Computed values

crystal & system & method & remark & result \\
\hline
(0001) face of beta-Si$_3$N$_4$ bearing 6.0 NH$_2$ and 6.0 NH species per square nanometre & C atom (in a molecule with no bond to the surface; bonded to 2 H and 2 C; one of 2 alike) of intact adsorbed BuOH, coverage 0.67 per nm² & r2SCAN+rVV10 & - & bond length d(C-H) 1.10 angstrom; length of the shortest carbon–carbon bond 1.52 angstrom; longest C-C bond distance 1.53 angstrom; Δz above the uppermost heavy atom of the adsorbate-free surface 3.6 angstrom \\
amorphous In-Zn mixed oxide with a molar In-to-Zn ratio of 2:1 & O atom (neighbours Zn at 1.94 Å (which has 4 O), In at 2.09 Å (6 O), In at 2.27 Å (6 O), In at 2.30 Å (6 O)), defect-free, quenched sample 3, 1 eV broadening, energy scale calibrated to ZnO's measured peak & r2SCAN with a full core hole & not checked against measurements; a learned potential made the glass & O K-edge XANES peak height (absolute cross section, peak 1 of 4) 0.98 Mb; X-ray absorption cross-section σ at the 2nd of 4 O K-edge peaks 0.78 Mb; O K-edge XAS peak height (absolute cross section, 3rd of 4 peaks) 0.56 Mb; absolute height of the 4th of 4 oxygen K-edge XAS peaks 0.34 Mb \\